With RPBE, we obtain for interstitial O at the (131) twin grain boundary in C54-phase TiSi2 (areal solute density 1/0.73 nm⁻², indices referred to a cell with a < b < c) (remark: not checked against measurements) an interstitial segregation energy from bulk TiSi2 at the lowest-energy segregation site (negative if exothermic) of -1.07 eV.